First-principles data

When the (100) MnCo surface in No. 51 (t_film = 9.7 Å) is calculated with DFT-LDA, the calculated band gap is 0.00 eV.
When a Mn-on-P substitution (Mn_P) (site 2 of 2) in orthorhombic CdP2 (substitution level 1/16) is calculated with DFT-LDA (remark: doubtful: it includes the strain energy of another functional's geometry), the energy of substitution is 2.78 eV.